First-principles data

Q: What does DFT-LDA give for Hg2SeS (P21/m)?
A: The computed band gap is 0.94 eV.

Task: estimate the DFT-LDA result for the (100) surface of KPdH (Cmcm) (13.6 Å film).
Answer: computed smallest direct gap 0.435 eV

Task: estimate the HSE06 hybrid DFT result for CdRbGeAs2 (P-1).
Answer: formation energy -0.37 eV/atom

Task: estimate the TASK result for a neutral V_{Br} center in Sr2TeBr2 (P-3m1) (30-atom cell).
Answer: net spin moment of the cell 1.013 μB and largest spin moment on one atom 0.042 μB

Task: estimate the vdW-DF-cx result for Mn2Fe (C2/c).
Answer: density of states within about 0.2 eV of the Fermi level 1.056 states/eV per atom

Task: estimate the r2SCAN meta-GGA result for a (10-11) film of Ta5Nb2Ni6 (about 8 Å thick (on the ordered crystal's own axes), with Ti for the outermost Nb).
Answer: net magnetic moment 0.11 μB/atom

Task: estimate the DFT (PBEsol) result for CdInTlGeSe4 (I222).
Answer: highest zone-centre vibration of the computed cell 262.7 cm⁻¹

Task: estimate the SG4 result for the (100) surface of In4Co2Sc5 (Pbam) (11.2 Å film) (remark: doubtful: it includes the strain energy of another functional's geometry).
Answer: surface energy 1.41 J/m2

Q: What does r²SCAN+D3(BJ) give for a neutral B_{i} center in Pd12VY3 (P4/mmm) (32-atom cell)?
A: The density of states within about 0.4 eV of the Fermi level is 0.350 states/eV per atom, the spin polarisation near the Fermi level is 30.06 %, the net spin moment of the cell is 2.734 μB and the largest spin moment on one atom is 1.697 μB.

Q: What does r2SCAN meta-GGA give for a neutral V_{Ge} center (next to 1 Si and 3 Sn) in Si7Ge2Sn5 (Cm) (42-atom cell)?
A: The computed gap between filled and empty levels is 0.000 eV.

Q: What does DFT (PBEsol) give for AuV2S4 (Imm2) (remark: doubtful: two programs disagree under PBEsol)?
A: The extinction coefficient at 589 nm is 1.743.

Q: What does HSE06 hybrid DFT give for a neutral Ga_{La} center in GaNi3La2Ge4 (P-4m2) (30-atom cell, from the pure elements) (remark: doubtful: it includes the strain energy of another functional's geometry)?
A: The formation energy is 3.83 eV.

Task: estimate the HISS+SOC result for the (010) surface of ZnHgBe2Se4 (Cm) (9.7 Å film).
Answer: ionization energy 6.38 eV

Q: What does DFT-LDA give for the (010) surface of CsClF2 (Pnnm) (7.6 Å film)?
A: The ionization energy is 6.97 eV.

Q: What does r²SCAN+SOC give for an In_{Ru} center in CsCl-type RuTi (1 in 16)?
A: The density of states within about 0.4 eV of the Fermi level is 0.325 states/eV per atom.

Task: estimate the r2SCAN meta-GGA result for CuNi6Co (P4/mmm).
Answer: density of states within about 0.4 eV of the Fermi level 0.997 states/eV per atom, spin polarisation near the Fermi level -70.57 % and largest spin moment on one atom 2.077 μB

Task: estimate the PET-OMat-S (machine-learned potential) result for Ti6BP2 (P-62m).
Answer: elastic constant C44 115.1 GPa, Poisson's ratio (Hill average) 0.228, longitudinal speed of sound in a polycrystal 7.806 km/s, transverse speed of sound in a polycrystal 4.635 km/s and elastic Debye temperature 633.0 K

Q: What does PET-OMat-S (machine-learned potential) give for the (110) surface of Ru2RhNi2Al5 (P4mm) (8.4 Å film)?
A: The surface energy is 1.83 J/m2.

Task: estimate the MACE-MPA-0 (machine-learned potential) result for Au8V (I4/mmm) (remark: not the ground state).
Answer: elastic constant C44 39.47 GPa, Poisson's ratio (Hill average) 0.409, longitudinal speed of sound in a polycrystal 3.120 km/s, transverse speed of sound in a polycrystal 1.226 km/s and elastic Debye temperature 158.6 K

Task: estimate the DFT (PBEsol) result for the (11-20) surface of Al2InScN4 (P3m1) (6.6 Å film).
Answer: surface energy 1.52 J/m2

Q: What does r2SCAN meta-GGA give for a Pb_{Ag} center in CuAgYCa (F-43m) (1 in 8)?
A: The lattice constant a is 7.162 Å, the mean distance from the doped site to its 8 nearest neighbours is 3.169 Å and the change in volume per atom is 1.456 %.

Task: estimate the rev-vdW-DF2 result for AgNCS (P21/m).
Answer: mean electron effective mass 0.58 m_e

Q: What does HSE06 hybrid DFT give for Hf3Mo2Pd (Cmmm)?
A: The computed band gap is 0.00 eV.

Q: What does DFT (PBEsol) give for an Al_{Cu} center in delafossite CuScO2 (R-3m) (1 in 7)?
A: The substitution energy is -0.82 eV.